Simulation summary

MACE-MPA-0 (machine-learned potential) gives CuVAl (I4mm, no. 107) a formation energy of -0.1 eV per atom.
PET-OMat-S (machine-learned potential) predicts that RbYbSe2 (P6_3/mmc, no. 194) has a formation energy of -1.7 eV per atom.
PBEsol gives Ag3AsSe4 (P-43m, no. 215) a formation energy of 0.0 eV per atom.
LDA gives Lu2Cu2S5 (P4_2/m, no. 84) (remark: doubtful: it includes the strain energy of another functional's geometry) a formation energy of -1.2 eV per atom.
PBEsol gives Hg2Zn3Se2STe2 (P1, no. 1) (P1 configuration, 54% heteroatomic pairs) a formation energy of -0.4 eV per atom.
LDA predicts that WTeO6 (P-3, no. 147) (remark: doubtful: it includes the strain energy of another functional's geometry) has a formation energy of -1.8 eV per atom.
rVV10 predicts that YPt5 (Cm, no. 8) (remark: doubtful: it includes the strain energy of another functional's geometry) has a formation energy of -0.6 eV per atom.
HSE06 gives SrCaIr2O6 (C2/m, no. 12) a formation energy of -1.7 eV per atom.
PBEsol predicts that Li2CaAg2As2 (R-3m, no. 166) has a formation energy of -0.6 eV per atom.
PBEsol predicts that CaAg2SnSSe3 (P1, no. 1) has a formation energy of -0.6 eV per atom.
HSE06 gives Ta4C3P (R-3m) a formation energy of -0.7 eV per atom.
rSCAN gives InAsO4 (P2_1/c, no. 14) a formation energy of -1.6 eV per atom. In experiments on InAsO4 (phase not stated), the formation enthalpy is -233.8 kcal/mol (298 K).